## tetragonal ScRhPtSn (I$\bar{4}$m2), (100) facet, film thickness 8.4 Å
DFT-HSE06 results
work function: 4.03 eV

## orthorhombic La$_3$Al$_2$Ga$_2$ (Immm)
SG4 results
volume: 26.0 Å³/atom

## rutile VO2 (P42/mnm), (110) surface, 6.4 Å film
vdW-DF2 results
density of states within about 0.2 eV of the Fermi level: 0.331 states/eV per atom
spin polarisation near the Fermi level: 98.43 %
largest spin moment on one atom: 1.080 μB

## tetragonal NbPd$_2$ (I4/mmm), (110) facet, film thickness 9.4 Å
LDA (VWN) results
calculated band gap: 0.00 eV